Computed values

1. AuSnSb (R3, no. 146), point defect Pt_Au (site 1 of 3), sublattice concentration 1/12: r²SCAN-L (remark: doubtful: it includes the strain energy of another functional's geometry) substitution energy E_sub -0.83 eV
2. MgZrRh (Pnma, no. 62), point defect Ir_Rh, sublattice concentration 1/8: MACE-MPA-0 (machine-learned potential) substitution energy E_sub -0.23 eV
3. PdAl₂ (Pnma, no. 62), point defect Ga_Al (10-fold site), sublattice concentration 1/16: rev-vdW-DF2 (remark: doubtful: it includes the strain energy of another functional's geometry) substitution energy E_sub 0.10 eV
4. Eu3Pt2 (R-3), Sr substituting for Eu (10-fold site), 1 in 18: r2SCAN substitution energy E_sub 0.43 eV